Computed values

r2SCAN ΔSCF predicts that the Y_Zr-F_O complex in ordered Hf0.5Zr0.5O2 (Pc, #7) (polar orthorhombic phase, Hf and Zr in alternate (001) planes, charge 0, on the O site with 2 Zr at 2.04 to 2.16 Å and 1 Hf at 2.13 Å, atom: Hf with 6 O at 2.03 to 2.25 Å and 1 F at 2.17 Å, 2.2 Å from the defect) (remark: such values missed their lab check, which had only other elements; the frozen core may make Hf's shifts 10 to 20% too large) has a Hf 4f BE shift vs. pristine crystal of 0.18 eV, a Hf 4f BE shift due to initial-state effects, relative to the perfect lattice of 0.15 eV and a final-state relaxation contribution to the Hf 4f BE shift from the perfect-lattice value of 0.03 eV.
HSE06 ΔSCF on r2SCAN geometries gives Ga on Zr's site next to Hf on Zr's site in monoclinic ZrO2 (P21/c) (charge -1, atom: Hf with 7 O at 2.04 to 2.25 Å, part of the defect) (remark: such values missed their lab check, which had only other elements; the frozen core may make Hf's shifts 10 to 20% too large) a Hf 4f core-level shift with respect to Hf_Zr in the 0 charge state of -0.27 eV.